Q: What does rev-vdW-DF2 give for the SiH2I adsorbate on the CoSi(100) slab with mixed Co–Si termination and a pre-existing Co adlayer of 20.5 atoms/nm² (supercell area of 1.17 nm²) (remark: this method missed its lab check on clean surfaces; an adsorbed state may be short-lived)?
A: The ΔE_f (vs. SiH4(g), HI(g), H2(g)) is -3.19 eV and the adsorption energy relative to that on the clean surface (positive = destabilized) is -0.46 eV.

Task: estimate the optB88-vdW//rev-vdW-DF2 result for the EtCp-covered Mo(110) surface (2.3 ligands/nm²) with one O adatom added (supercell area of 1.75 nm²) (remark: the same calculation in rev-vdW-DF2 missed its lab check on clean surfaces).
Answer: formation energy with H2O(g) and H2(g) as reference states -1.92 eV

Q: What does optB88-vdW//rev-vdW-DF2 give for CCHCHC(ads) on O-precovered Rh(211) with an O areal density of 16.9 × 10^14 cm⁻² (supercell area of 1.07 nm²) (remark: the same calculation in rev-vdW-DF2 missed its lab check on clean surfaces; the surface itself rearranges; the layer rearranges into a higher form than its reference, and a lower one may exist; an adsorbed state may be short-lived; the layer has a lower arrangement that the search missed; may include a further rebuilding of the surface; the layer is metastable)?
A: The formation energy with CH4(g) and H2(g) as reference states is 5.81 eV and the adsorption energy relative to that on the clean surface (positive = destabilized) is 1.91 eV.

Task: estimate the RPBE//rev-vdW-DF2 result for Ir(CH2CHCH2)(CH2CHCH) adsorbed on Ir(100) (remark: the same calculation in rev-vdW-DF2 missed its lab check).
Answer: ΔE_f (vs. Ir(s), CH4(g), H2(g)) 5.87 eV

Q: What does r²SCAN give for interstitial H near the interfaces of ZrO2 on an interfacial SiO2 layer on Si(001) (4.9 Å into the amorphous ZrO2 from interface 2, the first interface of SiO2 with ZrO2, bonded to 1 O at charge +1, bonded to 3 Zr at charge -1, Fermi level at the VBM of Si, against H2 molecules) (remark: one site in one model; not checked against measurements)?
A: The formation energy of the defect with charge q = +1 is 0.49 eV and the formation energy of the defect with charge q = -1 is 0.48 eV.

Task: estimate the RPBE//rev-vdW-DF2 result for COOH adsorbed on Al-terminated D023-ZrAl3(110) (remark: the same calculation in rev-vdW-DF2 missed its lab check).
Answer: ΔE_f (vs. H2O(g), CH4(g), H2(g)) 1.47 eV

Task: estimate the optB88-vdW//rev-vdW-DF2 result for H adatom on the Ru(10-15) surface with an initial CO areal density of 5.9 nm⁻² (supercell area of 1.69 nm²) (remark: the same calculation in rev-vdW-DF2 missed its lab check on clean surfaces).
Answer: formation energy referenced to gas-phase H2 -0.61 eV

Task: estimate the optB88-vdW//rev-vdW-DF2 result for an atom of hydrogen bound to the silicon-terminated (110) face of Mo3Si already covered with 6.7 iodine atoms per square nanometer (supercell area of 1.35 nm²) (remark: the same calculation in rev-vdW-DF2 missed its lab check on clean surfaces).
Answer: formation energy referenced to gas-phase H2 0.01 eV and adsorption energy relative to that on the clean surface (positive = destabilized) 0.03 eV